orthorhombic Ga3Cu11 (Amm2, orthorhombic) | r2SCAN meta-GGA | permittivity at 633 nm (ε1) -16 | permittivity at 633 nm (ε2) 6.2
orthorhombic MnCs2SiS4 (Fddd, orthorhombic) | r2SCAN+rVV10 | volume 30.0 Å³ per atom
monoclinic NiK2Cl2F2 (C2/m, monoclinic) | r2SCAN+U shifted to the HSE06 gap | refractive index at long wavelengths 1.60 | electronic permittivity 2.56 | refractive index at 589 nm 1.62 | birefringence at long wavelengths 0.077 | birefringence at 589 nm 0.086 | Abbe number 47
tetragonal Mo4ThNa4O16 (I4_1/a, tetragonal) | r2SCAN meta-GGA | mean Bader basin volume (Na) 8.8 Å³ | mean Bader basin volume (Th) 16.8 Å³ | mean Bader basin volume (Mo) 10.5 Å³ | mean Bader basin volume (O) 16.7 Å³